SCAN+rVV10 predicts that Cu3Au-type InPt3 has a density of states within about 0.2 eV of the Fermi level of 0.656 states/eV per atom and a mean Fermi velocity of 4.175 10⁵ m/s.

PET-MAD-S 1.6 (machine-learned potential) predicts that FH4Li5 in #12 (remark: without LO-TO splitting) has a highest zone-center phonon frequency of 1093 cm⁻¹.

PBEsol gives NbPd2V in #123 a formation energy of -0.27 eV per atom.

HSE06 gives Ba2O3Zn in #15 a calculated band gap of 4.41 eV.